First-principles data

crystal & symmetry & system & method & remark & result \\
\hline
tetragonal copper zinc aluminum selenide (CuZn$_2$AlSe$_4$) & I$\bar{4}$ & - & r2SCAN with spin-orbit coupling & - & valley splitting at the valence band maximum (r2SCAN) 0.000 meV \\
Ba₂TiMoO₆ & P4/mmm, no. 123 & - & r2SCAN & - & maximum local moment m$_{max}$ 0.93 μB; saturation magnetisation μ_0M_s 0.00 T; magnitude of the spin polarisation of the Fermi-level density of states 0.0 %; ferromagnetic stabilization energy relative to the lowest competing magnetic order -40 meV per magnetic atom \\
Lu7Ir5Te8 & Amm2 & - & r2SCAN & - & magnetic moment 0.00 μB/atom \\
orthorhombic barium lutetium thorium oxide (BaLu$_2$ThO$_6$) & Pmc2$_1$ & - & HSE06 & - & E$_{form}$ -3.54 eV/atom \\
trigonal MoTeSe & P3m1 & - & HSE06 & - & theoretical E$_g$ 0.27 eV \\
tetragonal lithium borofluoride & I4$_1$/amd & - & r2SCAN & - & electronic part of the relative permittivity at the r²SCAN level 1.89 \\
hexagonal hafnium vanadium tin germanide (HfV$_6$Sn$_2$Ge$_4$) & P6/mmm & - & r2SCAN & - & magnetic moment 0.00 μB/atom \\
orthorhombic potassium manganese sulfide (K$_2$MnS$_2$) & Ibam & - & PBE & - & density 2.44 g/cm3; decomposition energy (negative if stable) -36 meV/atom; cohesive energy 3.39 eV/atom \\
hexagonal zirconium manganese antimonide (Zr$_5$MnSb$_3$) & P$\bar{6}$2m & - & r2SCAN & - & E$_{form}$ -0.66 eV/atom \\
tetragonal BeB$_2$S$_4$ & I$\bar{4}$ & - & r2SCAN & - & compression modulus 97 GPa \\
Sr2YTaO6 & Fm-3m & - & r2SCANh & - & magnetic moment 0.00 μB/atom \\
tetragonal intermetallic Cu$_2$Be & I4/mcm & - & r2SCAN & - & density 7.38 g/cm3; decomposition energy (negative if stable) 31 meV/atom; cohesive energy 3.91 eV/atom; total DOS at the Fermi energy 0.20 per eV per atom \\
orthorhombic RbAgGe$_2$S$_5$ & P222$_1$ & - & HSE06 & - & theoretical E$_g$ 2.83 eV \\
tetragonal intermetallic ZrOsIr$_4$ & P4/mmm & ion: Ir, by: vacancy, directions: 1 & a learned potential (on structures that it relaxed and DFT didn't) & - & MLIP energy barrier for iridium migration via the vacancy mechanism 2.85 eV \\
monoclinic rubidium potassium vanadium oxide (Rb$_2$KVO$_4$) & P2$_1$/m & - & r2SCAN & - & density 3.51 g/cm3; decomposition energy (negative if stable) -3 meV/atom; cohesive energy 4.65 eV/atom \\
Au(AsF6)F2 & P-1 & - & r2SCAN+D4 & - & average volume per atom 14.0 Å^3/atom \\
monoclinic potassium bismuth oxide (K$_5$BiO$_4$) & Cm & - & r2SCAN & - & E$_{form}$ -1.35 eV/atom \\
tetragonal rubidium iron gold arsenide (Rb$_8$Fe$_2$Au$_7$As$_2$) & I4/mmm & - & r2SCAN & - & average volume per atom 31.2 Å^3/atom \\
6H-Ba$_3$NiRu$_2$O$_9$ & - & - & r2SCAN & - & largest altermagnetic band splitting 0.05 eV; altermagnetic (AM) stabilisation energy ΔE = min(E$_{non}$-AM) − min(E$_{AM}$) 7.5 meV per magnetic atom \\
Nd2Mn2CuGe4 & C222 & - & r2SCAN & 4f moments left out & maximum local moment m$_{max}$ 3.72 μB; saturation magnetisation μ_0M_s 0.52 T; magnitude of the spin polarisation of the Fermi-level density of states 16 %; ferromagnetic stabilization energy relative to the lowest competing magnetic order 65.7 meV per magnetic atom \\
half-Heusler lithium zinc phosphide & - & - & r2SCAN & - & E$_{form}$ -0.52 eV/atom \\
monoclinic manganese cobalt phosphide (MnCoP$_8$) & C2 & - & r2SCAN+rVV10 & - & density 4.12 g/cm3; decomposition energy (negative if stable) 55 meV/atom; cohesive energy 4.03 eV/atom \\
rhombohedral vanadium tribromide & R$\bar{3}$c & - & r2SCAN+U+rVV10 & - & average volume per atom 25.2 Å^3/atom \\
CaNi2Si & P63/mmc & - & r2SCAN & - & E$_{form}$ -0.55 eV/atom \\